When Ru on the Co site (site 3 of 5) in Fe$_7$Co$_5$PdNi (P4mm) (doped with 10% ruthenium) is calculated with r2SCAN meta-GGA, the DOS within ~0.4 eV of E$_F$ is 0.633 states/eV per atom, the spin polarization near the Fermi level is -57.91 %, the total magnetic moment per cell is 62.64 μ_B and the largest local spin magnetic moment μ$_{spin}$ is 3.221 μ_B.